Computed values

Mg6SiSn2 (Immm); MACE-MPA-0+D3(BJ) (machine-learned potential); shear modulus (Hill average): 25.65 GPa; Young's modulus (Hill average): 66.58 GPa; Poisson's ratio (Hill average): 0.298; longitudinal speed of sound in a polycrystal: 5.237 km/s; transverse speed of sound in a polycrystal: 2.811 km/s; elastic Debye temperature: 326.8 K
VTi2CN2 (#164); PET-OMAD-S (machine-learned potential); shear modulus (Hill average): 165.8 GPa; Young's modulus (Hill average): 415.2 GPa; elastic constant C11: 494.4 GPa; elastic constant C12: 155.6 GPa; elastic constant C13: 188.4 GPa; elastic constant C33: 454.5 GPa
W2Mo4C3Si3 (#150); SevenNet-0 (machine-learned potential); shear modulus (Hill average): 67.50 GPa; Young's modulus (Hill average): 185.6 GPa; highest zone-centre vibration of the computed cell: 641.0 cm⁻¹; energy of mixing from Mo2CSi and W2CSi in the P-6m2 structure: -19.34 meV/atom
Ni3AgCu2Sn2 (Cmmm); MACE-MPA-0 (machine-learned potential); shear modulus (Hill average): 39.31 GPa; Young's modulus (Hill average): 106.8 GPa; Poisson's ratio (Hill average): 0.358
ZrHf3Sn2Ba2O12 (#8); MACE-MPA-0+D3(BJ) (machine-learned potential); shear modulus (Hill average): 59.83 GPa; Young's modulus (Hill average): 158.2 GPa; highest zone-centre vibration of the computed cell: 769.1 cm⁻¹; energy of mixing from BaSnZr2O6 and BaSnHf2O6 in the Pmm2 structure: 0.422 meV/atom; Poisson's ratio (Hill average): 0.322; longitudinal speed of sound in a polycrystal: 5.508 km/s
AlGa3Sb4 (#8); DFT (PBE); shear modulus (Hill average): 28.38 GPa; Young's modulus (Hill average): 70.41 GPa; Poisson's ratio (Hill average): 0.240; Vickers hardness (empirical estimate): 4.286 GPa; longitudinal speed of sound in a polycrystal: 4.077 km/s; transverse speed of sound in a polycrystal: 2.383 km/s
zinc-blende SnSi; RPBE; shear modulus (Hill average): 36.74 GPa; Young's modulus (Hill average): 89.15 GPa; Poisson's ratio (Hill average): 0.213; longitudinal speed of sound in a polycrystal: 4.863 km/s; transverse speed of sound in a polycrystal: 2.936 km/s; elastic Debye temperature: 316.0 K
CrCuAsBr (#160); PET-OMat-S (machine-learned potential); shear modulus (Hill average): 17.44 GPa; Young's modulus (Hill average): 46.91 GPa; elastic constant C11: 71.07 GPa; elastic constant C12: 33.82 GPa; elastic constant C13: 41.15 GPa; elastic constant C33: 84.59 GPa
ZnCaCs2Br6 (#225); DFT (PBE); shear modulus (Hill average): 10.53 GPa; Young's modulus (Hill average): 27.46 GPa; elastic constant C11: 35.62 GPa; elastic constant C12: 17.13 GPa; elastic constant C44: 11.49 GPa
BaSrLiReO6 (F-43m); DFT (PBE); shear modulus (Hill average): 45.63 GPa; Young's modulus (Hill average): 116.8 GPa; highest zone-centre vibration of the computed cell: 791.3 cm⁻¹; Poisson's ratio (Hill average): 0.280; longitudinal speed of sound in a polycrystal: 4.801 km/s; transverse speed of sound in a polycrystal: 2.652 km/s
AuAg (#123); PET-OMat-S (machine-learned potential); shear modulus (Hill average): 21.65 GPa; Young's modulus (Hill average): 60.93 GPa; energy of mixing from Ag and Au in the Fm-3m structure: -73.89 meV/atom
NbY3O7 (#63); MACE-MPA-0 (machine-learned potential); shear modulus (Hill average): 71.62 GPa; Young's modulus (Hill average): 182.8 GPa; highest zone-centre vibration of the computed cell: 865.5 cm⁻¹; Poisson's ratio (Hill average): 0.276; longitudinal speed of sound in a polycrystal: 6.630 km/s; transverse speed of sound in a polycrystal: 3.688 km/s; vs experiment: NbY3O7 (Fm-3m): Young's modulus 236 GPa
Cr2WMoSr4O12 (#139); PET-OMat-S (machine-learned potential) (remark: not the ground state); shear modulus (Hill average): 86.11 GPa; Young's modulus (Hill average): 216.8 GPa; highest zone-centre vibration of the computed cell: 888.3 cm⁻¹; Poisson's ratio (Hill average): 0.259; longitudinal speed of sound in a polycrystal: 6.650 km/s; transverse speed of sound in a polycrystal: 3.793 km/s
Nb3TiC4 (#221); MACE-MPA-0 (machine-learned potential); shear modulus (Hill average): 189.5 GPa; Young's modulus (Hill average): 472.8 GPa; energy of mixing from TiC and NbC in the Fm-3m structure: -16.31 meV/atom; Poisson's ratio (Hill average): 0.248; longitudinal speed of sound in a polycrystal: 8.983 km/s; transverse speed of sound in a polycrystal: 5.202 km/s
Hf3Zr3C2N4 (Amm2); PET-MAD-S 1.6 (machine-learned potential); shear modulus (Hill average): 151.8 GPa; Young's modulus (Hill average): 367.1 GPa; highest zone-centre vibration of the computed cell: 566.4 cm⁻¹; energy of mixing from Zr3CN2 and Hf3CN2 in the I4/mmm structure: -4.316 meV/atom
Fe2CaPAs (#107); PET-OMat-S (machine-learned potential); shear modulus (Hill average): 61.49 GPa; Young's modulus (Hill average): 147.5 GPa; elastic constant C11: 214.9 GPa; elastic constant C12: 62.99 GPa; elastic constant C13: 49.17 GPa; elastic constant C33: 78.47 GPa
half-Heusler lithium zinc arsenide; DFT (PBE); shear modulus (Hill average): 40.31 GPa; Young's modulus (Hill average): 96.87 GPa; elastic constant C11: 101.0 GPa; elastic constant C12: 30.63 GPa; elastic constant C44: 44.14 GPa; Poisson's ratio (Hill average): 0.202
ZnCd4Se4S (#8); Stillinger-Weber (force field); shear modulus (Hill average): 32.92 GPa; Young's modulus (Hill average): 83.30 GPa; highest zone-centre vibration of the computed cell: 411.4 cm⁻¹; energy of mixing from Cd4ZnS5 and Cd4ZnSe5 in the Cm structure: 3.203 meV/atom; Poisson's ratio (Hill average): 0.265; longitudinal speed of sound in a polycrystal: 4.324 km/s
Al2Ga2InAs5 (#119); PET-OMAD-S (machine-learned potential); shear modulus (Hill average): 32.65 GPa; Young's modulus (Hill average): 83.51 GPa; elastic constant C11: 113.4 GPa; elastic constant C12: 26.84 GPa; elastic constant C13: 48.36 GPa; elastic constant C33: 91.97 GPa
W4S5SeTe2 (#8); PET-OMat-S+D3(BJ) (machine-learned potential); shear modulus (Hill average): 36.80 GPa; Young's modulus (Hill average): 90.99 GPa; Poisson's ratio (Hill average): 0.236
NbTaP4 (#8); PET-OMat-S (machine-learned potential); shear modulus (Hill average): 88.57 GPa; Young's modulus (Hill average): 219.1 GPa; Poisson's ratio (Hill average): 0.237; longitudinal speed of sound in a polycrystal: 6.151 km/s; transverse speed of sound in a polycrystal: 3.611 km/s; elastic Debye temperature: 470.9 K
Mo2Se3Te (#8); PET-OMat-S+D3(BJ) (machine-learned potential); shear modulus (Hill average): 34.24 GPa; Young's modulus (Hill average): 85.62 GPa; Poisson's ratio (Hill average): 0.251
VNbN2 (#25); DFT (PBEsol); shear modulus (Hill average): 242.0 GPa; Young's modulus (Hill average): 586.4 GPa; Poisson's ratio (Hill average): 0.212
SnSiC2 (#115); DFT (PBEsol); shear modulus (Hill average): 122.2 GPa; Young's modulus (Hill average): 297.2 GPa; energy of mixing from SiC and SnC in the F-43m structure: 98.81 meV/atom; Poisson's ratio (Hill average): 0.216; longitudinal speed of sound in a polycrystal: 7.830 km/s; transverse speed of sound in a polycrystal: 4.711 km/s